Calculated properties

2H-WSSe, sheet, 4 layers by HSE06 (remark: doubtful: the run may have ended in a false, metastable or unconverged electronic or spin state) -> electron affinity (EA) 4.2 eV
(11-20)-oriented InKS2 surface (R-3m, rhombohedral), 3.9 Å film by r²SCAN -> electron affinity (EA) 2.4 eV
GeO2 (germanium(IV) oxide), (001) film, about 7 Å thick, with Ti for the outermost Ge by SCAN -> electron affinity (EA) 3.8 eV